First-principles data

Formula, System, Theory, Remark, Result
S-doped Σ11 (332)[1-10] symmetric tilt grain boundary in bcc Mo, one solute atom per 0.93 nm², r2SCAN, only its sign was checked against measurements, Rice-Wang change in the work of separation per solute atom (negative if embrittling) (solute left where the cleavage finds it) -2.23 eV; change in the work of separation per area (solute left where the cleavage finds it) -0.38 J/m²
C at the fcc Cu Σ7(111) twist grain boundary, one solute atom per 1.16 nm², r2SCAN, only its sign was checked against measurements, Rice-Wang change in the work of separation per solute atom (negative if embrittling) (solute at its most stable site on either fracture surface) 0.26 eV; change in the work of separation per area (solute at its most stable site on either fracture surface) 0.04 J/m²